DFT results

## Ca3Cr2Si3O12 garnet
hybrid DFT (HSE06) results
optical dielectric constant: 3.38
RI: 1.84
birefringence magnitude: 0.000
sub-bandgap reflectance: 0.087
electronic polarisability: 22.9 Å³ per formula unit
expt.: refractive index = 1.87 (uvarovite garnet, at 589 nm)

## antiferroelectric lead zirconium oxide
hybrid DFT (HSE06) results
optical dielectric constant: 5.29
RI: 2.30
birefringence magnitude: 0.047
sub-bandgap reflectance: 0.155
electronic polarisability: 10.1 Å³ per formula unit
expt.: electronic permittivity = 4.8, refractive index = 2.2 (at 589 nm, greatest principal value)

## Ba5Bi3F (space group I4/mcm)
r2SCAN and r2SCAN+rVV10 results
optical dielectric constant: 10.1
lattice contribution to the static dielectric constant: 14.0
RI: 3.18
birefringence magnitude: 0.224
sub-bandgap reflectance: 0.272
electronic polarisability: 63.3 Å³ per formula unit

## CaMgSc4S8 (space group R3m)
hybrid DFT (HSE06) results
optical dielectric constant: 5.15
RI: 2.27
birefringence magnitude: 0.092
sub-bandgap reflectance: 0.151
electronic polarisability: 44.4 Å³ per formula unit